First-principles data

formula; symmetry; system; method; remark; result
Sn4SSeTe2; #166; at 3 GPa; r2SCAN; without LO-TO splitting; ω_max(Γ) 201 cm^-1
TaNb6Pd; #139; -; HSE06; -; cell volume per atom 17.5 A^3/atom
RbSnP; #160; -; GW (G₀W₀@PBE); -; computed band-gap energy 1.13 eV
Rb3AlH6; #225; -; WC; doubtful; harmonic mean of the directional hole effective masses 1.723 mₑ
SrYAgSe3; #63; -; SevenNet-0 (machine-learned potential); without LO-TO splitting; ω_max(Γ) 164 cm^-1
Fe3PbSb2; P-6m2; -; HSE06; -; ΔE_f 0.10 eV per atom
Zr2MoCN; C2; -; PBEsol; -; computed band-gap energy 0.00 eV
BaTaNbO6; #8; +0.75% uniaxial strain along [001]; r2SCAN; -; "lowest zone-center optical phonon frequency (negative if imaginary) 82.39 cm^-1; average high-frequency dielectric constant 3.764; zero-frequency electronic refractive index (directional average) 1.940"
Ti3S3Se2Te; #146; +2.4% uniaxial strain along [0001]; HSE06+D3(BJ); -; cell volume per atom 20.3 A^3/atom
CaBiSe3; #12; -; WC; doubtful: it includes the strain energy of another functional's geometry; ΔE_f -0.84 eV per atom
ordered AlAs0.5Sb0.5; #31; -; PET-OMAD-S (machine-learned potential); -; cell volume per atom 25.8 A^3/atom
IBr3; #2; at 3 GPa; HSE06+D3; -; lowest zone-center optical phonon frequency (negative if imaginary) 47.67 cm^-1
KAg3TiSe4; #215; -; PBEsol+SOC; -; "harmonic mean of the directional hole effective masses 0.579 mₑ; Hill-averaged shear modulus G_H 2.91 GPa; Hill Young's modulus E_H 8.49 GPa; elastic constant C11 52.89 GPa; elastic constant C12 27.70 GPa"
SrNiBr6; #166; -; optB86b-vdW; -; DOS near E_F (about ±0.2 eV) 0.304 states/eV per atom
BaBO3; #1; at 3 GPa; OFR2; -; cell volume per atom 14.1 A^3/atom
Nb2MoRu4Rh; #123; -; PBEsol; -; "elastic constant C33 397.9 GPa; elastic constant C44 151.1 GPa; Poisson's ratio (Hill) 0.314; v_L (polycrystal) 6.270 km s⁻¹; isotropic aggregate V_S 3.267 km s⁻¹; Debye temperature from elastic wave velocities 445.6 K"